DFT results

| Compound | Space group | Case | Method | Remark | Local magnetic moment of the V defect atom along the cell's [μB] |
|---|---|---|---|---|---|
| nickel monosilicide | Pnma | substitutional vanadium on the silicon site | RPBE | it's magnetic in only some functionals | 1.57 |